Relaxed structures from a DFT study of these cases:
- an O vacancy with added H near the interface of Al2O3 on 4H-SiC(0001)
- an O vacancy near the interface of Al2O3 on 4H-SiC(0001)

They can include metastable forms and reference structures, such as a clean host or a free molecule. Learned potentials proposed many of the starting structures, and made any amorphous part.

A periodic cell (Al50C75H5O80Si75, charge +3), relaxed in r2SCAN:
285
Lattice="11.0974 0 0 -0.4268 11.0892 0 0.2194 0.2714 24.2736" pbc="T T T"
C 8.17 0.779 0.122
C 10.315 3.059 0.223
C 7.305 3.725 0.213
C 4.274 4.417 0.17
C 6.477 6.636 0.223
C 0.434 8.183 0.214
C 5.581 9.609 0.176
C 0.05 0.071 0.291
C 5.167 1.496 0.308
C 3.422 7.487 0.264
C 8.674 8.893 0.253
C 2.58 10.454 0.285
C 2.205 2.316 0.375
C 1.284 5.211 0.373
C 9.454 5.956 0.424
Si 6.478 0.246 0.795
Si 8.598 2.502 0.787
Si 5.6 3.25 0.834
Si 4.734 6.166 0.756
Si 6.886 8.38 0.779
Si 8.994 10.663 0.846
Si 0.451 1.822 0.877
Si 7.723 5.428 0.894
Si 1.701 6.99 0.861
Si 3.919 9.183 0.888
Si 0.867 9.877 0.879
Si 3.486 1.052 0.975
Si 2.633 4.034 0.997
Si 9.908 7.675 0.984
Si 10.7 4.719 1.05
C 6.469 0.278 2.721
C 8.599 2.503 2.724
C 5.602 3.25 2.747
C 4.736 6.204 2.702
C 6.908 8.418 2.707
C 9.024 10.647 2.749
C 3.475 1.039 2.823
C 0.493 1.786 2.775
C 2.621 4.006 2.846
C 7.732 5.451 2.784
C 1.755 6.945 2.771
C 9.883 7.684 2.837
C 3.892 9.181 2.769
C 0.916 9.905 2.771
C 10.721 4.722 2.882
Si 6.892 2.01 3.35
Si 5.188 7.924 3.344
Si 1.758 0.538 3.402
Si 9.872 1.284 3.375
Si 3.915 2.77 3.424
Si 8.999 4.219 3.418
Si 6.019 4.978 3.378
Si 3.052 5.74 3.409
Si 0.067 6.46 3.449
Si 8.164 7.182 3.391
Si 2.19 8.669 3.395
Si 10.303 9.419 3.399
Si 7.317 10.142 3.359
Si 4.345 10.889 3.396
Si 0.915 3.493 3.451
C 1.768 0.534 5.299
C 9.881 1.284 5.283
C 6.89 2.015 5.274
C 3.912 2.759 5.316
C 0.926 3.493 5.335
C 9.02 4.235 5.309
C 6.029 4.981 5.291
C 3.058 5.724 5.313
C 0.076 6.458 5.332
C 8.172 7.189 5.29
C 5.187 7.925 5.268
C 2.199 8.667 5.295
C 10.312 9.416 5.29
C 7.319 10.142 5.274
C 4.335 10.886 5.297
Si 6.469 0.288 5.88
Si 3.476 1.029 5.903
Si 0.493 1.765 5.913
Si 8.596 2.515 5.889
Si 5.62 3.258 5.904
Si 2.637 3.996 5.931
Si 10.737 4.732 5.926
Si 7.741 5.47 5.91
Si 4.76 6.21 5.928
Si 1.783 6.949 5.939
Si 9.882 7.69 5.908
Si 6.893 8.413 5.889
Si 3.907 9.152 5.897
Si 0.921 9.895 5.909
Si 9.032 10.641 5.878
C 6.468 0.286 7.815
C 3.474 1.027 7.806
C 0.499 1.76 7.811
C 8.602 2.525 7.788
C 5.629 3.265 7.815
C 2.645 3.991 7.831
C 10.749 4.737 7.817
C 7.758 5.473 7.806
C 4.766 6.208 7.845
C 1.791 6.944 7.837
C 9.887 7.693 7.795
C 6.9 8.405 7.79
C 3.904 9.155 7.807
C 0.929 9.883 7.804
C 9.042 10.635 7.773
Si 8.214 0.792 8.33
Si 5.168 1.552 8.371
Si 2.205 2.272 8.425
Si 10.319 3.011 8.392
Si 7.333 3.771 8.439
Si 9.464 5.979 8.43
Si 0.494 8.158 8.444
Si 8.604 8.911 8.41
Si 5.614 9.604 8.376
Si 2.623 10.386 8.434
Si -0.343 11.109 8.406
Si 4.347 4.483 8.474
Si 1.366 5.221 8.451
Si 6.481 6.683 8.459
Si 3.489 7.442 8.484
C 8.196 0.794 10.242
C 5.18 1.534 10.307
C 10.313 3.005 10.282
C 9.485 5.998 10.313
C 0.499 8.141 10.348
C 8.595 8.925 10.3
C 5.629 9.625 10.31
C 2.618 10.397 10.342
C 10.75 11.091 10.315
Si 6.474 0.278 10.392
C 2.208 2.269 10.356
C 7.348 3.782 10.375
C 4.36 4.455 10.41
C 1.382 5.209 10.356
C 6.497 6.682 10.363
C 3.5 7.468 10.421
Si 0.48 1.751 10.797
Si 8.609 2.519 10.81
Si 3.467 1.022 10.92
Si 10.75 4.753 10.914
Si 9.019 10.631 10.857
Si 5.667 3.234 10.989
Si 2.636 3.987 10.986
Si 7.83 5.527 11.031
Si 4.793 6.21 10.999
Si 1.782 6.921 10.987
Si 9.877 7.718 10.968
Si 6.911 8.402 10.975
Si 3.927 9.225 11.003
Si 0.93 9.837 10.964
H 0.402 1.709 12.324
O 8.598 2.356 12.485
O 10.703 4.74 12.505
H 4.777 6.177 12.495
O 9.018 10.817 12.508
O 3.523 1.118 12.581
O 5.777 3.001 12.637
O 9.715 7.934 12.63
O 6.915 8.319 12.577
O 3.996 9.534 12.605
O 0.877 9.599 12.61
O 2.667 3.963 12.681
O 8.091 5.661 12.685
O 1.809 6.854 12.664
Al 10.037 1.28 13.321
H 7.847 0.228 13.602
Al 7.179 2.617 13.606
Al 8.095 7.49 13.578
Al 9.456 4.42 13.668
Al 10.118 9.46 13.727
Al 3.901 10.925 13.722
Al 3.475 2.667 13.809
Al 1.759 8.379 13.8
Al 2.503 5.42 13.969
O 10.329 2.803 14.139
O 7.562 0.88 14.282
O 10.563 11.205 14.271
O 4.617 1.523 14.635
O 7.876 3.839 14.611
O 8.61 9.019 14.619
O 2.544 10.139 14.636
O 1.984 1.864 14.739
O 3.821 4.275 14.793
O 2.773 7.085 14.792
O 0.301 8.696 14.847
O 1.205 4.651 15.037
Al 1.073 11.183 14.95
Al 0.642 2.954 15.14
O 9.768 5.474 15.056
O 5.095 10.288 15.111
O 7.56 6.881 15.218
Al 7.899 5.223 15.776
Al 6.525 11.118 15.766
Al 0.083 5.588 16.087
Al 3.804 9.551 16.142
Al 8.089 8.427 16.24
Al 4.662 1.39 16.359
Al 4.399 4.418 16.459
O 10.925 2.423 16.633
Al 2.784 7.166 16.566
O 0.548 10.8 16.624
O 6.396 1.466 16.733
O 6.224 4.401 16.706
Al 0.308 8.632 16.693
O 0.946 6.929 16.763
O 4.466 7.964 16.885
O 2.254 8.913 16.854
O 7.313 10.056 16.893
O 3.471 11.081 17.055
O 4.043 2.804 17.209
O 9.636 8.473 17.17
O 8.89 5.113 17.307
O 3.213 5.532 17.3
Al 0.2 1.044 17.685
Al 6.832 2.982 17.702
O 0.314 4.717 17.69
O 7.243 7.453 17.702
Al 10.008 3.599 17.787
Al 1.879 10.48 17.88
O 8.51 2.658 18.108
Al 5.588 7.765 18.26
O 1.865 1.148 18.381
Al 8.625 6.534 18.379
Al 1.849 5.192 18.474
O 9.609 11.206 18.543
O 0.539 9.116 18.601
Al 3.274 2.167 18.684
Al 7.081 10.308 18.701
O 5.497 9.49 18.873
Al 9.858 9.135 19.025
O 10.673 2.527 19.168
O 6.132 3.474 19.344
O 2.354 3.593 19.259
Al 9.106 1.443 19.414
O 9.813 7.271 19.438
O 2.639 10.034 19.377
O 7.334 0.825 19.509
O 4.605 1.185 19.466
O 5.329 6.46 19.544
O 8.128 9.282 19.618
O 8.116 5.522 19.75
O 1.661 6.473 19.707
Al 4.268 10.458 19.696
Al 1.746 8.438 19.848
Al 6.456 5.129 19.967
Al 0.986 2.846 20.15
Al 5.897 2.059 20.466
O 3.373 8.162 20.585
Al 9.42 6.293 20.934
O 10.168 9.736 20.902
O 1.505 1.369 21.039
Al 4.388 6.915 21.107
O 9.602 1.19 21.195
O 0.614 4.2 21.175
Al 8.502 9.184 21.419
O 4.5 10.34 21.448
Al 11.135 0.267 21.494
Al 1.481 5.82 21.453
O 1.334 9.088 21.529
O 4.398 2.559 21.583
O 3.392 5.475 21.605
O 8.268 7.398 21.717
O 7.19 2.34 21.78
O 6.429 5.144 21.79
O 11.003 6.842 21.754
O 5.721 7.892 21.858
O 9.222 4.694 22.012
Al 3.003 9.337 22.049
O 7.265 10.376 21.96
Al 2.966 1.436 22.138
Al 8.252 0.953 22.391
Al 7.64 3.956 22.525
Al 5.751 9.611 22.486
Al 3.924 4.068 22.614
Al 6.871 6.787 22.573
Al -0.004 8.496 22.565
Al 10.811 4.207 22.744
O 2.736 10.953 23.035
O 0.381 0.362 23.14
O 3.499 8.011 23.101
O 9.379 9.149 23.106
O 2.595 2.819 23.174
O 1.215 5.241 23.22
H 5.361 1.76 23.487
H 9.722 6.278 23.61

A periodic cell (Al50C75H5O80Si75, charge +1), relaxed in r2SCAN:
285
Lattice="11.0974 0 0 -0.4268 11.0892 0 0.2194 0.2714 24.2736" pbc="T T T"
C 8.164 0.795 0.118
C 10.314 3.082 0.227
C 7.301 3.745 0.206
C 4.268 4.437 0.17
C 6.468 6.655 0.22
C 0.43 8.211 0.194
C 5.568 9.627 0.176
C 0.049 0.094 0.284
C 5.16 1.519 0.311
C 3.417 7.512 0.286
C 8.665 8.916 0.257
C 2.578 10.477 0.289
C 2.2 2.337 0.372
C 1.281 5.238 0.382
C 9.448 5.981 0.423
Si 6.47 0.267 0.797
Si 8.593 2.522 0.788
Si 5.594 3.272 0.839
Si 4.726 6.188 0.765
Si 6.877 8.401 0.784
Si 8.99 10.685 0.847
Si 0.447 1.842 0.882
Si 7.717 5.45 0.896
Si 1.69 7.019 0.868
Si 3.91 9.209 0.906
Si 0.861 9.9 0.88
Si 3.479 1.076 0.982
Si 2.626 4.057 0.999
Si 9.904 7.703 0.978
Si 10.693 4.744 1.055
C 6.456 0.306 2.72
C 8.587 2.53 2.722
C 5.589 3.278 2.748
C 4.722 6.232 2.706
C 6.893 8.447 2.708
C 9.014 10.678 2.748
C 3.461 1.069 2.827
C 0.481 1.813 2.778
C 2.607 4.033 2.847
C 7.719 5.479 2.784
C 1.736 6.978 2.775
C 9.871 7.716 2.835
C 3.877 9.213 2.779
C 0.902 9.935 2.774
C 10.705 4.751 2.885
Si 1.745 0.569 3.418
Si 9.857 1.314 3.388
Si 6.88 2.04 3.359
Si 3.901 2.799 3.436
Si 8.983 4.245 3.428
Si 6.005 5.005 3.386
Si 3.033 5.77 3.413
Si 8.149 7.213 3.396
Si 5.172 7.957 3.354
Si 2.172 8.702 3.409
Si 10.288 9.451 3.412
Si 7.306 10.174 3.366
Si 4.331 10.921 3.41
Si 0.899 3.522 3.46
Si 0.048 6.489 3.459
C 1.751 0.573 5.312
C 9.859 1.32 5.291
C 6.872 2.052 5.27
C 3.891 2.794 5.324
C 0.9 3.527 5.338
C 8.995 4.264 5.316
C 6.006 5.013 5.291
C 3.03 5.762 5.309
C 0.046 6.489 5.337
C 8.149 7.226 5.29
C 5.163 7.967 5.269
C 2.173 8.705 5.305
C 10.29 9.456 5.305
C 7.301 10.182 5.269
C 4.316 10.925 5.3
Si 6.452 0.329 5.899
Si 3.462 1.065 5.936
Si 0.468 1.801 5.936
Si 8.57 2.543 5.92
Si 5.602 3.287 5.925
Si 2.61 4.033 5.938
Si 10.708 4.761 5.944
Si 7.716 5.505 5.918
Si 4.736 6.249 5.92
Si 1.751 6.984 5.946
Si 9.855 7.728 5.922
Si 6.87 8.46 5.895
Si 3.881 9.2 5.915
Si 0.9 9.938 5.934
Si 9.004 10.684 5.91
C 6.446 0.332 7.785
C 3.462 1.071 7.831
C 0.471 1.804 7.821
C 8.568 2.552 7.812
C 5.606 3.293 7.823
C 2.609 4.036 7.824
C 10.707 4.766 7.83
C 7.723 5.519 7.808
C 4.733 6.254 7.818
C 1.745 6.983 7.839
C 9.854 7.734 7.806
C 6.866 8.466 7.782
C 3.871 9.208 7.819
C 0.901 9.935 7.829
C 9.004 10.689 7.801
Si 8.14 0.825 8.425
Si 5.181 1.559 8.447
Si 2.182 2.312 8.446
Si 10.278 3.032 8.438
Si 4.32 4.522 8.447
Si 9.428 6.016 8.444
Si 6.442 6.746 8.431
Si 8.569 8.964 8.415
Si 5.592 9.7 8.399
Si 10.718 11.164 8.441
Si 7.31 3.807 8.457
Si 1.319 5.253 8.463
Si 3.45 7.483 8.455
Si 0.457 8.214 8.457
Si 2.594 10.449 8.477
C 8.138 0.827 10.315
C 5.194 1.569 10.34
C 2.186 2.329 10.335
C 10.269 3.025 10.325
C 9.432 6.036 10.326
C 6.437 6.757 10.328
C 8.554 8.974 10.308
C 5.581 9.688 10.278
C 10.724 11.151 10.337
C 7.328 3.839 10.383
C 4.327 4.52 10.351
C 1.312 5.245 10.373
C 3.433 7.493 10.376
C 0.447 8.207 10.36
C 2.588 10.469 10.431
Si 0.48 1.805 10.902
Si 8.562 2.542 10.913
Si 5.638 3.297 10.93
Si 10.669 4.762 10.948
Si 6.85 8.473 10.884
Si 3.889 9.23 10.885
Si 8.994 10.7 10.892
Si 6.45 0.308 11.015
Si 3.481 1.147 11.014
Si 2.613 4.041 10.958
Si 7.748 5.599 11.021
Si 4.74 6.256 10.952
Si 1.713 6.965 10.964
Si 9.823 7.751 10.962
Si 0.872 9.908 11.012
H 0.505 1.753 12.38
H 4.739 6.253 12.445
O 10.521 4.713 12.537
O 9.017 10.739 12.539
O 3.556 1.413 12.608
O 8.471 2.446 12.587
O 5.691 3.235 12.603
O 2.787 4.075 12.637
O 7.812 5.908 12.629
O 1.719 6.908 12.616
O 9.626 7.939 12.622
O 6.775 8.552 12.596
O 4.144 9.383 12.581
O 0.774 9.667 12.671
Al 5.797 10.022 13.134
H 3.406 9.719 13.258
Al 4.091 2.866 13.517
Al 8.033 7.468 13.561
Al 9.562 1.05 13.731
Al 10.04 9.438 13.712
Al 6.942 2.491 13.825
Al 9.482 4.059 13.758
Al 1.648 8.212 13.849
Al 2.558 5.257 14.019
O 10.382 2.575 14.183
O 2.613 9.743 14.439
O 10.446 11.084 14.421
O 7.923 1.002 14.553
O 5.283 2.009 14.635
O 7.831 3.827 14.601
O 8.504 8.998 14.604
O 3.959 4.316 14.761
O 2.742 6.916 14.757
O 0.204 8.552 14.835
Al 1.108 10.959 14.754
O 2.058 1.552 14.928
O 5.453 10.136 14.924
O 1.272 4.437 15.035
Al 0.755 2.689 15.136
O 9.82 5.24 15.087
O 7.638 6.827 15.235
Al 8.003 5.164 15.763
Al 3.891 9.473 15.819
Al 6.725 11.155 15.809
Al 0.169 5.432 16.051
Al 4.733 1.419 16.175
Al 8.115 8.385 16.252
Al 4.473 4.361 16.447
Al 2.845 7.094 16.517
O 0.624 10.562 16.537
O 10.977 2.304 16.681
O 0.989 6.824 16.725
O 4.569 7.908 16.72
Al 0.34 8.548 16.684
O 3.567 11.009 16.708
O 6.262 4.338 16.758
O 2.351 8.81 16.773
O 6.384 1.328 16.875
O 7.4 10.019 16.95
O 4.058 2.744 17.148
O 9.662 8.406 17.171
O 8.916 5.046 17.344
O 3.276 5.482 17.296
Al 0.301 0.82 17.525
Al 6.856 2.894 17.702
O 0.363 4.627 17.677
O 7.278 7.412 17.705
Al 2.065 10.407 17.67
Al 10.052 3.509 17.789
O 8.541 2.558 18.058
O 1.95 1.017 18.242
Al 5.609 7.731 18.171
Al 1.885 5.145 18.443
Al 8.651 6.475 18.374
Al 3.285 2.102 18.607
O 0.569 8.992 18.585
O 9.731 11.172 18.564
Al 7.101 10.269 18.717
O 5.532 9.424 18.867
Al 9.902 9.061 19.014
O 2.368 3.517 19.225
O 2.741 9.933 19.201
O 10.61 2.605 19.288
O 4.612 1.136 19.442
Al 9.172 1.407 19.399
O 6.162 3.425 19.35
O 9.824 7.221 19.442
O 7.373 0.78 19.545
O 5.337 6.431 19.494
O 8.181 9.273 19.63
O 1.71 6.424 19.686
Al 4.309 10.414 19.67
O 8.117 5.505 19.769
Al 1.791 8.425 19.799
Al 6.462 5.092 19.938
Al 0.989 2.848 20.154
Al 5.915 2.015 20.454
O 3.372 8.137 20.613
Al 9.43 6.277 20.939
O 10.203 9.667 20.948
O 1.529 1.344 21
Al 4.418 6.886 21.045
O 9.616 1.109 21.199
O 0.675 4.197 21.203
Al 1.512 5.823 21.44
Al 8.507 9.171 21.428
O 4.501 10.319 21.428
O 1.368 9.145 21.481
Al 10.74 11.322 21.48
O 4.414 2.535 21.58
O 3.423 5.465 21.596
O 11.035 6.856 21.736
O 8.282 7.383 21.736
O 7.205 2.324 21.783
O 6.431 5.129 21.776
O 5.721 7.869 21.84
O 9.247 4.688 22.016
O 7.253 10.348 21.967
Al 2.973 1.433 22.126
Al 3.016 9.332 22.055
Al 8.257 0.928 22.382
Al 7.653 3.946 22.514
Al 0.002 8.537 22.509
Al 5.74 9.587 22.489
Al 3.943 4.059 22.61
Al 6.87 6.772 22.568
Al 10.84 4.218 22.75
O 2.763 10.96 23.038
O 0.418 0.387 23.131
O 3.513 8.044 23.13
O 9.367 9.173 23.116
O 2.602 2.819 23.166
O 1.23 5.266 23.227
H 5.352 1.781 23.49
H 9.72 6.301 23.609

A periodic cell (Al50C75H5O80Si75, charge +1), relaxed in r2SCAN:
285
Lattice="11.0974 0 0 -0.4268 11.0892 0 0.2194 0.2714 24.2736" pbc="T T T"
C 8.164 0.789 0.119
C 10.312 3.072 0.224
C 7.298 3.738 0.208
C 4.266 4.43 0.17
C 6.466 6.648 0.221
C 0.426 8.203 0.198
C 5.569 9.62 0.176
C 0.046 0.085 0.287
C 5.159 1.51 0.311
C 3.415 7.505 0.277
C 8.662 8.907 0.26
C 2.575 10.469 0.287
C 2.2 2.329 0.371
C 1.278 5.228 0.378
C 9.445 5.972 0.424
Si 6.469 0.259 0.798
Si 8.591 2.514 0.788
Si 5.592 3.264 0.838
Si 4.724 6.181 0.762
Si 6.875 8.393 0.786
Si 8.987 10.677 0.85
Si 0.445 1.834 0.881
Si 7.715 5.442 0.896
Si 1.688 7.01 0.862
Si 3.908 9.2 0.9
Si 0.859 9.892 0.881
Si 3.477 1.067 0.981
Si 2.624 4.048 0.998
Si 9.902 7.694 0.981
Si 10.69 4.735 1.052
C 6.454 0.295 2.721
C 8.585 2.52 2.723
C 5.587 3.267 2.748
C 4.72 6.222 2.705
C 6.891 8.437 2.709
C 3.458 1.057 2.827
C 0.479 1.802 2.779
C 2.604 4.021 2.847
C 7.717 5.468 2.785
C 1.734 6.966 2.772
C 9.869 7.705 2.837
C 3.874 9.202 2.775
C 0.899 9.924 2.775
C 9.011 10.667 2.751
C 10.703 4.739 2.883
Si 1.743 0.557 3.419
Si 9.855 1.302 3.389
Si 6.878 2.028 3.359
Si 3.899 2.787 3.436
Si 8.981 4.234 3.428
Si 6.003 4.994 3.384
Si 3.031 5.758 3.411
Si 8.147 7.202 3.397
Si 5.17 7.946 3.352
Si 2.17 8.69 3.407
Si 10.286 9.44 3.415
Si 7.303 10.163 3.368
Si 4.329 10.91 3.409
Si 0.896 3.51 3.459
Si 0.045 6.477 3.457
C 1.749 0.559 5.315
C 9.858 1.305 5.293
C 6.87 2.037 5.271
C 3.889 2.779 5.325
C 0.898 3.513 5.338
C 8.993 4.25 5.317
C 6.005 4.998 5.29
C 3.028 5.747 5.307
C 0.042 6.475 5.336
C 8.147 7.213 5.291
C 5.161 7.953 5.267
C 2.171 8.69 5.303
C 10.287 9.443 5.308
C 7.298 10.169 5.273
C 4.313 10.911 5.3
Si 6.448 0.315 5.904
Si 3.46 1.05 5.936
Si 0.466 1.787 5.936
Si 8.569 2.527 5.921
Si 5.601 3.271 5.923
Si 2.607 4.019 5.936
Si 10.705 4.747 5.944
Si 7.715 5.492 5.917
Si 4.735 6.235 5.916
Si 1.747 6.969 5.943
Si 9.854 7.714 5.924
Si 6.868 8.446 5.897
Si 3.878 9.184 5.915
Si 0.898 9.922 5.937
Si 9 10.67 5.913
C 6.439 0.316 7.792
C 3.458 1.054 7.837
C 0.469 1.788 7.824
C 8.566 2.532 7.814
C 5.605 3.274 7.824
C 2.607 4.02 7.824
C 10.705 4.749 7.832
C 7.722 5.505 7.805
C 4.733 6.237 7.81
C 1.741 6.964 7.833
C 9.853 7.719 7.809
C 6.865 8.45 7.782
C 3.868 9.189 7.816
C 0.901 9.917 7.834
C 8.999 10.673 7.805
Si 8.131 0.804 8.436
Si 2.179 2.297 8.441
Si 10.274 3.015 8.439
Si 7.313 3.793 8.449
Si 4.321 4.509 8.436
Si 9.426 6.001 8.444
Si 6.441 6.732 8.431
Si 3.446 7.461 8.45
Si 8.566 8.946 8.421
Si 5.587 9.68 8.408
Si 10.715 11.145 8.441
Si 5.177 1.542 8.452
Si 1.317 5.239 8.462
Si 0.459 8.192 8.462
Si 2.598 10.424 8.48
C 8.119 0.804 10.33
C 2.183 2.314 10.344
C 10.264 3.006 10.329
C 4.331 4.504 10.336
C 9.434 6.02 10.325
C 6.438 6.741 10.328
C 3.425 7.456 10.348
C 8.555 8.955 10.315
C 5.573 9.662 10.275
C 10.721 11.132 10.333
C 5.181 1.555 10.368
C 7.333 3.825 10.367
C 1.311 5.225 10.377
C 0.454 8.182 10.37
C 2.597 10.441 10.44
Si 0.468 1.782 10.897
Si 8.552 2.521 10.911
Si 5.647 3.295 10.904
Si 2.623 4.037 10.95
Si 10.668 4.746 10.946
Si 4.738 6.244 10.939
Si 6.845 8.461 10.899
Si 3.895 9.166 10.95
Si 8.988 10.681 10.898
Si 3.468 1.115 10.952
Si 7.75 5.586 11.02
Si 1.726 6.941 10.979
Si 9.826 7.735 10.97
Si 0.876 9.889 11.007
Si 6.426 0.261 11.053
H 0.52 1.724 12.376
H 4.731 6.223 12.431
O 10.534 4.71 12.536
O 9.034 10.732 12.539
O 3.545 1.48 12.64
O 8.45 2.448 12.581
O 5.724 3.269 12.581
O 2.833 4.106 12.636
O 7.827 5.885 12.631
O 1.77 6.883 12.647
O 9.636 7.922 12.629
O 6.776 8.53 12.607
O 4.086 9.144 12.576
O 0.792 9.668 12.658
Al 5.595 9.883 13.138
H 2.79 1.283 13.269
Al 4.198 3.106 13.541
Al 8.031 7.462 13.564
Al 9.554 1.027 13.744
Al 9.476 4.07 13.749
Al 10.052 9.418 13.723
Al 6.972 2.485 13.825
Al 1.8 8.36 13.806
Al 2.541 5.404 13.957
O 10.37 2.571 14.146
O 10.4 11.063 14.462
O 7.919 1.014 14.557
O 5.266 2.096 14.633
O 7.837 3.831 14.604
O 8.521 8.974 14.61
O 2.559 9.86 14.567
O 2.003 1.504 14.728
O 3.995 4.47 14.751
O 2.79 7.019 14.766
O 0.281 8.636 14.836
Al 1.039 10.871 14.844
O 5.42 10.156 14.938
O 1.305 4.46 14.983
Al 0.756 2.702 15.066
O 9.837 5.229 15.089
O 7.639 6.817 15.238
Al 8.011 5.164 15.771
Al 3.847 9.538 15.821
Al 6.724 11.139 15.79
Al 0.205 5.44 16.026
Al 4.761 1.451 16.178
Al 8.123 8.38 16.256
Al 4.492 4.423 16.45
Al 2.867 7.143 16.528
O 11.016 2.329 16.635
O 0.606 10.612 16.613
O 1.009 6.838 16.704
O 4.573 7.95 16.734
Al 0.363 8.558 16.7
O 6.282 4.359 16.761
O 3.571 11.069 16.761
O 6.41 1.351 16.854
O 2.352 8.841 16.863
O 7.403 10.02 16.945
O 4.057 2.788 17.116
O 9.674 8.4 17.171
O 8.932 5.055 17.346
O 3.293 5.522 17.304
Al 0.294 0.886 17.582
Al 6.88 2.91 17.701
O 0.393 4.641 17.659
O 7.281 7.419 17.709
Al 2.065 10.455 17.712
Al 10.079 3.526 17.76
O 8.567 2.581 18.061
Al 5.611 7.757 18.174
O 1.959 1.082 18.264
Al 1.902 5.172 18.442
Al 8.658 6.483 18.375
Al 3.317 2.144 18.598
O 0.561 8.992 18.61
O 9.717 11.178 18.572
Al 7.109 10.283 18.714
O 5.534 9.45 18.875
Al 9.901 9.065 19.017
O 10.671 2.568 19.227
O 2.401 3.552 19.233
O 6.171 3.438 19.344
O 2.708 10.004 19.264
O 4.632 1.163 19.433
Al 9.177 1.42 19.398
O 7.384 0.799 19.537
O 5.342 6.445 19.497
O 9.822 7.228 19.452
O 8.18 9.278 19.632
O 1.711 6.438 19.695
Al 4.308 10.436 19.676
O 8.121 5.507 19.768
Al 1.793 8.438 19.803
Al 6.465 5.106 19.938
Al 1.021 2.848 20.138
Al 5.924 2.03 20.452
O 3.394 8.163 20.586
Al 9.426 6.277 20.942
O 1.533 1.349 21.009
Al 4.416 6.899 21.044
O 10.203 9.681 20.956
O 9.623 1.144 21.198
O 0.666 4.19 21.188
Al 1.503 5.823 21.439
Al 8.509 9.173 21.429
O 4.508 10.34 21.436
Al 11.165 0.248 21.483
O 1.371 9.112 21.494
O 4.418 2.544 21.579
O 3.421 5.476 21.599
O 11.025 6.846 21.746
O 8.278 7.385 21.735
O 7.205 2.329 21.784
O 6.431 5.134 21.777
O 5.723 7.879 21.843
O 9.244 4.683 22.017
Al 3.021 9.336 22.048
O 7.262 10.358 21.965
Al 2.983 1.433 22.125
Al 8.263 0.937 22.382
Al 7.649 3.95 22.516
Al -0.002 8.53 22.515
Al 5.747 9.597 22.487
Al 3.941 4.065 22.608
Al 6.866 6.776 22.569
Al 10.838 4.204 22.742
O 2.755 10.958 23.036
O 0.403 0.377 23.135
O 3.51 8.039 23.119
O 9.364 9.163 23.12
O 2.605 2.815 23.166
O 1.229 5.249 23.222
H 5.352 1.773 23.49
H 9.719 6.293 23.61
